- Cs2NaCo(CN)6 (P21/c): r²SCAN shifted to the HSE06 gap long-wavelength limit of the optical refractive index n∞ 1.61, high-frequency dielectric constant 2.58, refractive index at 589 nm 1.62, birefringence in the long-wavelength limit 0.003, double refraction for 589 nm light 0.004, Abbe coefficient 53
- Rb3KNp2Se6 (C2/m, monoclinic): r²SCAN+rVV10 shifted to the HSE06 gap long-wavelength limit of the optical refractive index n∞ 2.28, high-frequency dielectric constant 5.20, refractive index at 589 nm 2.66, birefringence in the long-wavelength limit 0.231, double refraction for 589 nm light 0.496, threshold energy for direct absorption of 1 per micrometer 1.91 eV
- Fr2MnBr6 (Fm-3m, cubic): r²SCAN+U+rVV10 shifted to the HSE06 gap long-wavelength limit of the optical refractive index n∞ 2.24, high-frequency dielectric constant 5.03, refractive index at 589 nm 1.26, threshold energy for direct absorption of 1 per micrometer 1.56 eV, calculated E_onset − Eg 0.25 eV, threshold energy for direct absorption of 10 per micrometer 1.67 eV
- Sr3GeCl2 (Immm, orthorhombic): r²SCAN+rVV10 shifted to the HSE06 gap long-wavelength limit of the optical refractive index n∞ 3.09, high-frequency dielectric constant 9.53, refractive index at 589 nm 2.73, birefringence in the long-wavelength limit 0.618, double refraction for 589 nm light 1.130, threshold energy for direct absorption of 1 per micrometer 0.49 eV